HSE06 run on anatase titanium(IV) oxide in I4_1/amd, #141, N incorporated on the O sublattice neighboring Y incorporated on the Ti sublattice, charge +1, spin 1/2, about Cs symmetry, nucleus: Ti with 5 O at 1.79 to 2.03 Å and 1 N at 2.13 Å, 2.13 Å from the atom with the most spin finished: isotropic HFCC of titanium-47 = 2.10 MHz, axial component of the ⁴⁷Ti hyperfine tensor, (A∥ − a_iso)/2 = 0.23 MHz, ⁴⁷Ti quadrupolar coupling constant = 32.5 MHz, EFG asymmetry parameter η = 0.41, atomic spin population (Voronoi partitioning) = -0.007 electrons, site-projected net spin of s character (PAW sphere) = -0.001 electrons